Calculated properties

r2SCAN gives Ni2RuTaO6 (space group R3) a density of 7.837 g/cm³, a mean distance to the nearest neighbour of 1.987 Å, a lattice constant a of 5.085 Å, a lattice constant c of 14.06 Å and a mean distance from the Ru site to its 6 nearest neighbours of 2.047 Å.
r2SCAN gives Zn2VSe4 (space group I-4) a density of 4.864 g/cm³, a mean distance to the nearest neighbour of 2.383 Å, a lattice constant a of 5.576 Å, a lattice constant c of 10.93 Å and a mean distance from the V site to its 4 nearest neighbours of 2.353 Å.
As measured, HfSiO4 (phase not stated) has a density of 6.97 g/cm³. PBEsol predicts that HfSiO4 (space group Cmmm) has a density of 7.414 g/cm³, a mean distance to the nearest neighbour of 1.848 Å, a lattice constant a of 6.329 Å, a lattice constant b of 6.501 Å, a lattice constant c of 2.945 Å and a mean distance from the Hf site to its 6 nearest neighbours of 2.049 Å.
r2SCAN gives CdPb2SnTe3S (space group Pm) a density of 7.092 g/cm³, a mean distance to the nearest neighbour of 2.919 Å, a lattice constant a of 7.726 Å, a lattice constant b of 4.361 Å, a lattice constant c of 7.906 Å and a β of the conventional cell of 111.2 °.